Formula	Case	Method	Remark	Result
amorphous HfO2 film surface with an areal OH density of 6.7/nm²	reaction HfCl4 → HfCl3* + Cl* at a full inhibitor layer of 1,3-dimethylimidazol-2-ylidene (bound by IMe + H* → C5H9N2*; 0.8 per nm²), 1.19 nm² supercell, gas pressure 10 Pa	transition-state theory on r2SCAN+rVV10	not checked against measurements; from a constrained structure, not a true saddle; in the adsorbed product the ligand only bridges to the surface; no saddle was found; one patch of a glass that a learned potential made; the product can fall back, so it assumes a further step that takes 1 s; with estimated vibrations	log10(r_net / s⁻¹) per site at 150 °C, competing reactions neglected -3.5; log10(r_net / s⁻¹) per site at 250 °C, competing reactions neglected -2.7; log10(r_net / s⁻¹) per site at 350 °C, competing reactions neglected -2.1
W (110), bare	reaction Hf(MeCp)2Me2 → C14H19Hf* + H* (by C-H scission; Hf(MeCp)2Me2 = dimethylbis(methylcyclopentadienyl)hafnium) at a full inhibitor layer of butanethiol (bound by BuSH → C4H9S* + ½ H2; 6.1 per nm²), less one molecule per cell,, 1.48 nm² supercell, gas pressure 10 Pa	transition-state theory on r2SCAN+rVV10	not checked against measurements; a product has no bond to the surface, and might desorb; the reference layer relaxed to a lower form; with estimated vibrations	log10(k_rev/s⁻¹) at 250 °C 1.5
bare Ru(0001)	reaction [C12H28NSi]* + HfCp(NMe2)3 → NMe2* + [C12H28NSi]Hf(C5H5)(NMe2)2* (HfCp(NMe2)3 = (cyclopentadienyl)tris(dimethylamido)hafnium) at a full inhibitor layer of (dimethylamino)dimethyl(octyl)silane (bound by SiMe2(nOct)(NMe2) → SiC12H28N* + ½ H2; 1.9 per nm²), 1.57 nm² cell, gas at 10 Pa	transition-state theory on r2SCAN+rVV10	not checked against measurements; from a constrained structure, not a true saddle; with estimated vibrations	log₁₀ of the Arrhenius prefactor for the surface reaction starting from the adsorbed state, in s⁻¹, at 250 °C 8.4
clean TiN(100) surface	reaction Mo(CO)6 → Mo(CO)5* + CO* at a full inhibitor layer of methanethiol (bound by MeSH → CH3S* + ½ H2; 6.2 per nm²), less one molecule per cell,, surface cell area 1.78 nm²	r2SCAN+rVV10	not checked against measurements	saddle-point energy relative to the isolated reactants 1.05 eV; activation barrier from the adsorbed state 1.43 eV; change in transition-state energy on inhibition, inhibited minus uninhibited, most favourable site on each surface 2.13 eV; E(adsorbed products) − E(separated reactants) 0.19 eV
Cu (111), bare	reaction C4H10O3P* → C4H9* + HO3P* at a full inhibitor layer of butylphosphonic acid (bound by BuPO3H2 → PC4H10O3* + ½ H2; 5.4 per nm²), surface cell area 1.48 nm²	transition-state theory on optB88-vdW//r2SCAN+rVV10	r2SCAN+rVV10 missed its lab check on layers' densities and losses; a higher saddle may lie on the way; a surface atom is also pulled from its site; faster ways of decomposing weren't searched; other bonds change too; the product can fall back, so it assumes a further step that takes 1 s; the products may lie far above their lowest places; with estimated vibrations	log10(r_net / s⁻¹) per site at 150 °C, competing reactions neglected -28.3; log10(r_net / s⁻¹) per site at 250 °C, competing reactions neglected -22.9
amorphous SiO2 with 4.1 OH per nm² after the reaction O-H* + CoCp2 → O-Co(C5H5)* + CpH	reaction Co(C5H5)* + H2 → CoH* + CpH, 1.45 nm² supercell, gas pressure 10 Pa	transition-state theory on rev-vdW-DF2//r2SCAN+rVV10	not checked against measurements; a spin crossing wasn't calculated; one patch of a glass that a learned potential made; the precursor's own reaction is doubtful; the product can fall back, so it assumes a further step that takes 1 s; the slab has a lower form	log10(r_net / s⁻¹) per site at 150 °C, competing reactions neglected -9.6; log10(r_net / s⁻¹) per site at 250 °C, competing reactions neglected -9.9; log10(r_net / s⁻¹) per site at 350 °C, competing reactions neglected -9.9; log10(r_net / s⁻¹) per site at 450 °C, competing reactions neglected -8.0
amorphous Al2O3 with 7.2 OH per nm²	diethylzinc adsorbed on a full inhibitor layer of aniline (bound by aniline + OH* → C6H6N* + H2O; 4.5 per nm²), less one molecule per cell,, 1.11 nm² cell, gas at 10 Pa	transition-state theory on ωB97M-V//r2SCAN+rVV10	not checked against measurements; crowded by its periodic images; one patch of a glass that a learned potential made; the slab has a lower form; with estimated vibrations	common logarithm of the fraction of sites occupied by the intact molecule at equilibrium at 250 °C, disregarding reactions -7.3